First-principles data

Formula	Symmetry	System	Functional	Remark	Result	experiment
monoclinic SnGe2SiO8	C2	-	PBE0@PBE	-	calculated largest energy gap near the Fermi level 5.523 eV; calculated electronic gap between occupied and empty levels 5.523 eV	-
triclinic SiO2	P1	neutral hydrogen interstitial (H(i)), 24-site supercell	HSE06@PBE	-	calculated largest energy gap near the Fermi level 6.533 eV; calculated electronic gap between occupied and empty levels 6.533 eV; total spin moment per cell 1 μ_B; max. atomic spin moment ms 0.264 μ_B	undoped SiO2 (amorphous, fused silica): band gap 9.0 eV (298 K)
monoclinic Ga2CS	Cm	aluminum incorporated on the gallium sublattice (Al(Ga)) (3-fold site), +3.6% biaxial strain in the (10-10) plane (indexed on the ordered cell), 1 in 16	PBEsol	doubtful	calculated largest energy gap near the Fermi level 0.875 eV	-
trigonal SbBN2	P-3m1	-	PBE0	-	calculated largest energy gap near the Fermi level 3.214 eV; calculated electronic gap between occupied and empty levels 3.214 eV	-